Simulation summary

At the r2SCAN with HSE06 band edges level, a F_O center in cubic Ba2SrSeO6 (Fm-3m, no. 225) shows a ZPL position for hole capture by a center of charge 0 of 2.98 eV, a reorganisation energy λ for hole capture by a centre of charge 0 of 1.55 eV, a mean phonon energy Eph for capture of a hole by the 0 charge state of 62 meV, a lower limit of the Huang-Rhys parameter for hole capture at q = 0 of 24.9, a classical barrier ΔEb for non-radiative hole capture in the 0 charge state of 0.33 eV and an emission maximum assuming radiative hole capture by a center of charge 0 of 1.43 eV.